First-principles data

| crystal | case | theory | remark | quadrupole coupling C_Q of ¹⁷O [MHz] | field-gradient asymmetry η |
|---|---|---|---|---|---|
| low-density amorphous InGaZnO4 (5.53 g/cm³) | O atom (bonded to 2 Ga and 1 Zn; 3.74 Å from the defect) at interstitial H (charge +1; as a hydroxyl; nearest metals Ga at 2.3 Å, Zn at 2.6 Å, Zn at 2.9 Å, Zn at 3.6 Å and Zn at 3.6 Å) | r²SCAN | such values missed their lab check; a learned potential made the glass; includes a lasting rearrangement of the glass | 5.82 | 0.63 |